Computed values

crystal; space group; theory; remark; enthalpy of mixing ΔH_mix from the P4/mbm end members Nb2WSi2 and Nb2WGe2 [meV atom⁻¹]
WNb2SiGe; Pmc21, No. 26; revTPSS; doubtful: it includes the strain energy of another functional's geometry; 1.634